Calculated properties

Calculations on the reaction [C6H5N]H* + Ru(EtCp)2 → [C6H5N]Ru(EtCp)* + EtCpH (Ru(EtCp)2 = bis(ethylcyclopentadienyl)ruthenium) at a full inhibitor layer of aniline (bound by aniline → C6H6N* + ½ H2; 3.3 per nm²) on clean ruthenium (101̄0) surface (surface cell area 0.92 nm²) with rev-vdW-DF2//r2SCAN+rVV10 (remark: not checked against measurements; a spectator ligand has slipped on or left its metal; an unconfirmed saddle; crowded by its periodic images; its electronic state is in doubt; r2SCAN+rVV10's magnetism here may be an artefact) yield an energy barrier with respect to the adsorbed state of 3.35 eV.
With r2SCAN+rVV10, we obtain for the reaction MoO2Cl2 → MoO2Cl* + Cl* at a full inhibitor layer of butanethiol (bound by BuSH → C4H9S* + ½ H2; 6.5 per nm²) on pristine (110) surface of NiAl (surface cell area 0.92 nm²) (remark: not checked against measurements; an inhibitor lifts off the surface, over an unknown barrier; from a constrained structure, not a true saddle; includes a rearrangement of the surface; the inhibitors move aside, over an unknown barrier; the top may be a constrained point on the way into the layer) an energy of the transition state with respect to the separated reactants of 0.55 eV, an energy barrier with respect to the adsorbed state of 1.17 eV and a transition-state energy difference between the inhibited and uninhibited surfaces (inhibited − uninhibited, each at its best site) of 3.09 eV.
Calculations on MoO2Cl2 adsorbed on a full inhibitor layer of aniline (bound by aniline → C6H6N* + H*; 3.6 per nm²) on clean CoSi₂(111) terminated by a Si-Co-Si trilayer (surface cell area 1.10 nm²) with rev-vdW-DF2//r2SCAN+rVV10 (remark: not checked against measurements) yield a molecular ΔE_ads (negative for binding) of -0.52 eV.
With optB88-vdW//r2SCAN+rVV10, we obtain for the reaction RuCp2 → C10H9Ru* + H* (by C-H scission, with the H going to the surface's O; RuCp2 = bis(cyclopentadienyl)ruthenium) on W(110) with a (2×1) array of threefold-coordinated O adatoms at a coverage of 0.5 ML (surface cell area 1.13 nm²) (remark: not checked against measurements) an adsorbed-product state energy with respect to the isolated reactants of -0.36 eV.